| Crystal | Case | Theory | Remark | E_vert(-2 → -3) − E_V in 4H-SiC [eV] | Reorganization energy in the final charge state, q = -2 → -3 [eV] | E_vert(-3 → -2) − E_V in 4H-SiC [eV] | Reorganization energy in the final charge state, q = -3 → -2 [eV] | Mass-weighted displacement ΔQ between charge states -2 and -3 [amu^½ Å] |
|---|---|---|---|---|---|---|---|---|
| interstitial C near the interface of SiO2 on 4H-SiC(1-100) | 0.9 Å into the 4H-SiC from interface 1, bonded to 3 C at charge +2, bonded to 3 C + 1 Si at charge -4 | HSE06 | one site in one model; includes a wider rearrangement of the stack; the defect moves or rebonds away from this site; not converged with the cell's size; an unsure charge correction; this method missed its lab check | 3.24 | 0.52 | 2.18 | 0.54 | 1.6 |